ZrTiO4 in P21, monoclinic, (10-1) face by r²SCAN+rVV10 → E_surf 1.4 J/m2
CuAg2Zn3 in P4/mmm, tetragonal by r2SCAN → E_form -0.1 eV per atom
BiTeSe3 in P21/m, monoclinic, (31-1) face by r²SCAN+rVV10 (remark: perhaps lowered by a distortion) → E_surf 0.2 J/m2
MgNiF6 in R-3, rhombohedral, temperature: 300 by r2SCAN → κL along c at 300 K (r2SCAN-BTE) 12.24 W/m·K
Zn2Si2As3P in C2, monoclinic by r2SCAN → LTC in the direction of easiest heat flow at 300 K from the phonon Boltzmann equation at the r2SCAN level 21.96 W/m·K
kesterite Cu2ZnSiS4 in I-4, tetragonal, temperature: 600, bands: hse06, doping: 21 by Boltzmann transport at a constant relaxation time (r²SCAN's bands fitted to HSE06's, with spin-orbit coupling) → peak thermoelectric power factor (PF) for electrons at 600 K with a constant relaxation time of 10 fs 5.4 μW/(cm K²), n-type PF_max (best axis, 600 K, τ = 10 fs) 5.7 μW/(cm K²), thermoelectric power factor (PF) anisotropy ratio, best/worst axis, with electron doping optimized for the best axis (T = 600 K) 1.2, thermoelectric power for 10²¹ holes/cm³ at 600 K assuming a constant relaxation time 189 uV/K, hole transport effective mass at 600 K and a carrier density of 10²¹ cm⁻³ 1.81 mₑ, p-type Fermi surface complexity factor Nv*K* (10²¹ cm⁻³, 600 K) 3.7
Ag3AuSb4Te4 in Pc, monoclinic by r²SCAN+rVV10 → density ρ 7.52 g/cc, decomposition energy (negative if stable) 46 meV/atom, crystal binding energy relative to isolated atoms 2.92 eV per atom
Li4ZnP2 in P63mc, hexagonal by r²SCAN+rVV10 → calculated band gap 1.8 eV
AlWO4 in C2/m, monoclinic, temperature: 300 by Boltzmann equation in the hybrid HSE06 → average κL at 300 K (HSE06, BTE) 32.32 W/m·K, min. principal κL (300 K, BTE, HSE06) 18.34 W/m·K, κL,max/κL,min at 300 K (HSE06, BTE) 2.45, average fractional linewidth Γ/ω at T = 300 K from the HSE06 phonon BTE 0.90 %, fractional contribution of the wave-like channel to κph at T = 300 K (BTE, HSE06 force constants) 2.00 %
CuBSe2 in P-4m2, tetragonal by r2SCAN → V/N 17 Å³/atom
ScGaO3 in R3c, rhombohedral by HSE06 → calculated Eg (direct) 5.75 eV
AuGaS2 in Ibam, orthorhombic by r²SCANh → net magnetization 0.0 μB/atom
InGa2Se4 in P-3m1 by r²SCAN+rVV10 → aa component of the lattice thermal conductivity tensor at 300 K (BTE with r2SCAN force constants) 7.74 W/m·K, phonon thermal conductivity along b at 300 K from r²SCAN Boltzmann transport calculations 7.74 W/m·K, κL along c at 300 K (r2SCAN-BTE) 0.69 W/m·K, phonon MFP at 50% of cumulative κL at 300 K from the Boltzmann transport equation with r2SCAN 59.3 nm, mean κ_lat at 300 K with no phonon–isotope scattering (r2SCAN phonon BTE) 5.49 W/m·K, fractional four-phonon contribution to the inverse lifetime of heat-carrying phonons at 300 K from Boltzmann transport theory at the r2SCAN level 9.0 %
Rb4Hf2(O2)F10 in Immm by HSE06 → calculated band gap 6.3 eV
Rb2BiNbO6 in Fm-3m, cubic, (311) face by r2SCAN → E_surf 0.6 J/m2
Na6ZnO4 in P63mc, hexagonal by r²SCAN, quasi-harmonic to first order → direction-averaged linear expansion coefficient αL(300 K) computed with the r2SCAN functional 19.9 ×10⁻⁶ K⁻¹, mode-averaged Grüneisen parameter at 300 K calculated with the r²SCAN functional 1.26, (∂P/∂T)_V at 300 K (r2SCAN) 3.49 MPa/K